First-principles data

At the DFT (PBEsol) level, Ga4P2AsSb (Cm, no. 8) (remark: without LO-TO splitting) shows a maximum zone-center phonon frequency (no LO-TO splitting) of 362 cm^-1.

At the HSE06@PBE level, a sheet of PtTe2 (+1% biaxial strain in its plane) shows an electron affinity χ of 3.93 eV.